Computed values

Compound & Symmetry & Functional & Remark & Magnetic moment [μ_B/atom] \\
\hline
CrV$_{3}$Ti$_{2}$B$_{2}$C$_{4}$ & Pmmn & DFT-r2SCAN & - & 0.00 \\
Nb3Ge2N2 & P-6m2 & DFT-r2SCAN & - & 0.00 \\
V$_{16}$SnS$_{24}$ & P-1 & DFT-PBEsol & - & 0.00 \\
Pt$_{6}$Ir$_{2}$WNb$_{3}$ & Pmm2 & DFT-r2SCAN & - & 0.00 \\
TcIr3 & Pm-3m & DFT-r2SCAN & - & 0.00 \\
Ti$_{2}$Ba$_{14}$Cs$_{2}$O$_{17}$ & P4/nmm & r2SCAN+rVV10 & the magnetic order is undecided & 0.00 \\
ScCaSe$_{2}$ & R-3m & DFT-PBEsol & - & 0.00 \\
Nb$_{3}$S$_{4}$ & Pnnm & r2SCAN+rVV10 & - & 0.00 \\
RuWV$_{2}$ & Fm-3m & DFT-PBEsol & - & 0.00 \\
Ga$_{3}$O$_{3}$N & R-3m & DFT-r2SCAN & - & 0.00 \\
TiZr$_{2}$Se$_{2}$ & I4/mmm & r2SCAN+rVV10 & - & 0.00 \\
AlLa$_{3}$O$_{6}$ & Cmc2$_{1}$ & DFT-r2SCAN & - & 0.00 \\
Ta$_{4}$Mn$_{4}$Cu$_{2}$O$_{15}$ & R-3c & r2SCAN+U & - & 0.00 \\
AgCaSF & Pccm & DFT-r2SCAN & - & 0.00 \\
GaAlTe2 & C2/c & DFT-r2SCAN & - & 0.00 \\
HfCs$_{2}$S$_{3}$ & Cmcm & r2SCAN+rVV10 & - & 0.00 \\
NbTaHfC$_{3}$ & P3m1 & DFT-r2SCAN & - & 0.00 \\
Ti$_{2}$LiN$_{3}$ & Fddd & DFT-r2SCAN & - & 0.00 \\
ZnGe$_{8}$N$_{10}$ & R-3 & DFT-r2SCAN & - & 0.00 \\
Al$_{6}$ScLu$_{5}$O$_{18}$ & Pmc2$_{1}$ & DFT-r2SCAN & - & 0.00 \\
Al$_{2}$Cu$_{2}$MgCa & Cmmm & DFT-PBEsol & - & 0.00 \\
TeSO$_{6}$ & P2$_{1}$ & r2SCAN+D4 & - & 0.00 \\
SnTi$_{3}$Mn$_{2}$O$_{12}$ & P-42$_{1}$m & r2SCAN+U & the magnetic order is undecided & 0.33 \\
Pt3Zn7 & Imm2 & DFT-r2SCAN & - & 0.00 \\
IrFeSc$_{4}$RbTe$_{2}$ & P4/mmm & DFT-r2SCAN & - & 0.12 \\
Nb4O5N3 & Cm & DFT-r2SCAN & - & 0.00 \\
rock salt AgCl & Fm-3m & rev-vdW-DF2 & - & 0.00 \\
Mo$_{6}$La$_{3}$PbO$_{24}$ & P1 & r2SCANh & - & 0.00 \\
CsKAgNbS4 & Fdd2 & r2SCAN+rVV10 & - & 0.00 \\
ZnInGa2As3Te & Cmc21 & r2SCAN+rVV10 & - & 0.00 \\
Sc3MgAs4 & Pm-3m & DFT-r2SCAN & - & 0.00 \\
Ta4GeC2Sb2 & P-6m2 & DFT-r2SCAN & - & 0.00 \\